## Ru (0001), bare, reaction C4H9S* + NH3 → BuSH + NH2* at a full inhibitor layer of butanethiol (bound by BuSH → C4H9S* + ½ H2; 5.7 per nm²), surface cell area 1.57 nm², p = 10 Pa
transition-state theory on rev-vdW-DF2//r2SCAN+rVV10 results
remark: r2SCAN+rVV10 missed its lab check on layers' densities and losses; a higher saddle may lie on the way; includes a rearrangement of the surface
Arrhenius activation energy referenced to the adsorbed state at 250 °C: 1.14 eV
decadic logarithm of the rate coefficient in s⁻¹ for reaction out of the adsorbed state at 250 °C: 2.0

## Si(110) covered by a monolayer of hydrogen (one atom bound to each uppermost Si), reaction Si-H* + SnCl4 → Si-Cl* + SnHCl3, surface cell area 1.25 nm², p = 10 Pa
transition-state theory on optB88-vdW//r2SCAN+rVV10 results
remark: r2SCAN+rVV10 missed its lab check on sticking probabilities
Arrhenius activation energy referenced to the adsorbed state at 250 °C: 1.23 eV
decadic logarithm of the rate coefficient in s⁻¹ for reaction out of the adsorbed state at 250 °C: 0.3
common logarithm of the rate coefficient for the reverse process (per second) at 250 °C: -1.2
log10 of the reactive sticking coefficient at 250 °C: -12.2

## amorphous Al2O3 with 7.2 OH per nm², reaction OH* + imidazole → N2C3H3* + H2O, 1.11 nm² cell, gas at 10 Pa
transition-state theory on ωB97M-V//r2SCAN+rVV10 results
remark: r2SCAN+rVV10 missed its lab check on sticking probabilities; one patch of a glass that a learned potential made; other bonds change too; the slab has a lower form
Arrhenius activation energy referenced to the adsorbed state at 250 °C: 1.45 eV
decadic logarithm of the rate coefficient in s⁻¹ for reaction out of the adsorbed state at 250 °C: -2.2
common logarithm of the rate coefficient for the reverse process (per second) at 250 °C: 11.8
log10 of the reactive sticking coefficient at 250 °C: -9.3

## amorphous Si3N4 with 4.3 NH2 and 4.3 NH per nm², reaction [C5H9O2]* + MoCl5 → Cl* + [C5H9O2]MoCl4 at a full inhibitor layer of pivalic acid (bound by tBuCOOH + NH2* → C5H9O2* + NH3; 3.4 per nm²), 1.16 nm² cell, gas at 10 Pa
transition-state theory on HSE06-D3(BJ)//r2SCAN+rVV10 results
remark: not checked against measurements; from a constrained structure, not a true saddle; its edge-sharing tetrahedra may be unusually reactive; its electronic state is in doubt; one patch of a glass that a learned potential made; the slab has a lower form; with estimated vibrations
Arrhenius activation energy referenced to the adsorbed state at 400 °C: 5.54 eV
decadic logarithm of the rate coefficient in s⁻¹ for reaction out of the adsorbed state at 400 °C: -30.8

## Mo (110), bare, reaction [C4H7O]* + Mo(cht)(CO)3 → [C4H7O]Mo(cht)(CO)2* + CO (Mo(cht)(CO)3 = tricarbonyl(cycloheptatriene)molybdenum) at a full inhibitor layer of butanal (bound by butanal → C4H7O* + ½ H2; 5.9 per nm²), surface cell area 1.54 nm², p = 10 Pa
transition-state theory on r2SCAN+rVV10 results
remark: not checked against measurements; from a constrained structure, not a true saddle; with estimated vibrations
Arrhenius activation energy referenced to the adsorbed state at 250 °C: 3.91 eV
log10(A / s⁻¹) for the reaction from the adsorbed state at 250 °C: 9.7
decadic logarithm of the rate coefficient in s⁻¹ for reaction out of the adsorbed state at 250 °C: -28.0
log10 of the reactive sticking coefficient at 250 °C: -41.4

## m-ZrO$_2$($\bar{1}$11) hydroxylated with 4.5 bridging OH nm⁻², reaction C4H9S* + H2 → BuSH + H* at a full inhibitor layer of butanethiol (bound by BuSH + OH* → C4H9S* + H2O; 3.0 per nm²), surface cell area 1.33 nm², p = 10 Pa
transition-state theory on ωB97M-V//r2SCAN+rVV10 results
remark: r2SCAN+rVV10 missed its lab check on layers' densities and losses; a higher saddle may lie on the way; the reference surface relaxed to a lower form; the surface rearranged as it relaxed
Arrhenius activation energy referenced to the adsorbed state at 250 °C: 0.78 eV
decadic logarithm of the rate coefficient in s⁻¹ for reaction out of the adsorbed state at 250 °C: 4.8
common logarithm of the rate coefficient for the reverse process (per second) at 250 °C: 12.1
log10 of the reactive sticking coefficient at 250 °C: -15.1

## clean C54-TiSi$_2$(001) surface, reaction AcOH → OAc* + H* (by O-H scission, with further changes of bonds; AcOH = acetic acid), surface cell area 1.57 nm², p = 10 Pa
transition-state theory on rev-vdW-DF2//r2SCAN+rVV10 results
remark: this method missed its lab check on sticking probabilities; includes a rearrangement of the surface; its electronic state is in doubt; other bonds change too; the slab has a lower form
Arrhenius activation energy referenced to the adsorbed state at 250 °C: 0.65 eV
decadic logarithm of the rate coefficient in s⁻¹ for reaction out of the adsorbed state at 250 °C: 6.8

## W (110), bare, reaction Ru(tmm)(CO)3 → C7H5O3Ru* + H* (by C-H scission; Ru(tmm)(CO)3 = tricarbonyl(trimethylenemethane)ruthenium) at a full inhibitor layer of butylphosphonic acid (bound by BuPO3H2 → PC4H10O3* + ½ H2; 5.4 per nm²), surface cell area 1.48 nm², p = 10 Pa
transition-state theory on optB88-vdW//r2SCAN+rVV10 results
remark: not checked against measurements; from a constrained structure, not a true saddle; the inhibitors move aside, over an unknown barrier; with estimated vibrations
Arrhenius activation energy referenced to the adsorbed state at 250 °C: 5.00 eV
decadic logarithm of the rate coefficient in s⁻¹ for reaction out of the adsorbed state at 250 °C: -37.8
log10 of the reactive sticking coefficient at 250 °C: -50.7

## amorphous MoO3 with 4.1 OH per nm² (a model of molybdenum's native oxide), reaction [C4H9S]* + HfCl4 → Cl* + [C4H9S]HfCl3 at a full inhibitor layer of butanethiol (bound by BuSH + OH* → C4H9S* + H2O; 4.1 per nm²), 1.46 nm² cell, gas at 10 Pa
transition-state theory on r2SCAN+rVV10 results
remark: not checked against measurements; from a constrained structure, not a true saddle; one patch of a glass that a learned potential made; the products lie above the transition state; with estimated vibrations
Arrhenius activation energy referenced to the adsorbed state at 250 °C: 1.22 eV
log10(A / s⁻¹) for the reaction from the adsorbed state at 250 °C: 13.1
decadic logarithm of the rate coefficient in s⁻¹ for reaction out of the adsorbed state at 250 °C: 1.3
log10 of the reactive sticking coefficient at 250 °C: -11.1

## clean TiN(100) surface, reaction Ru(EtCp)2 → C14H17Ru* + H* (by C-H scission, on the surface's metal atoms; Ru(EtCp)2 = bis(ethylcyclopentadienyl)ruthenium) at a full inhibitor layer of 1,2,4-triazole (bound by triazole → C2H2N3* + ½ H2; 5.6 per nm²), surface cell area 1.78 nm², p = 10 Pa
transition-state theory on r2SCAN+rVV10 results
remark: not checked against measurements; from a constrained structure, not a true saddle; with estimated vibrations
Arrhenius activation energy referenced to the adsorbed state at 250 °C: 3.60 eV
log10(A / s⁻¹) for the reaction from the adsorbed state at 250 °C: 13.5
decadic logarithm of the rate coefficient in s⁻¹ for reaction out of the adsorbed state at 250 °C: -21.1
log10 of the reactive sticking coefficient at 250 °C: -30.8

## amorphous HfO$_2$ with 6.7 OH/nm², reaction [C6H6N]* + HfCp2Cl2 → Cl* + [C6H6N]Hf(C5H5)2Cl (HfCp2Cl2 = dichlorobis(cyclopentadienyl)hafnium) at a full inhibitor layer of aniline (bound by aniline + OH* → C6H6N* + H2O; 4.2 per nm²), surface cell area 1.19 nm², p = 10 Pa
transition-state theory on ωB97M-V//r2SCAN+rVV10 results
remark: not checked against measurements; one patch of a glass that a learned potential made; with estimated vibrations
Arrhenius activation energy referenced to the adsorbed state at 250 °C: 1.81 eV
decadic logarithm of the rate coefficient in s⁻¹ for reaction out of the adsorbed state at 250 °C: -4.0
common logarithm of the rate coefficient for the reverse process (per second) at 250 °C: -3.2
Arrhenius activation energy for product desorption into the gas phase at 250 °C: 1.24 eV
base-10 logarithm of the product desorption rate constant in s⁻¹ at 250 °C: 5.9
log10 of the reactive sticking coefficient at 250 °C: -14.4

## amorphous SiO$_2$ with 4.1 OH/nm², reaction O-H* + MoO2Cl2 → O-MoO2Cl* + HCl at a full inhibitor layer of butanoic acid (bound by nPrCOOH + OH* → C4H7O2* + H2O; 3.4 per nm²), less one molecule per cell,, surface cell area 1.45 nm², p = 10 Pa
transition-state theory on optB88-vdW//r2SCAN+rVV10 results
remark: not checked against measurements; one patch of a glass that a learned potential made; the slab has a lower form; with estimated vibrations
Arrhenius activation energy referenced to the adsorbed state at 400 °C: 0.50 eV
decadic logarithm of the rate coefficient in s⁻¹ for reaction out of the adsorbed state at 400 °C: 9.4
common logarithm of the rate coefficient for the reverse process (per second) at 400 °C: 11.5
log10 of the reactive sticking coefficient at 400 °C: -2.3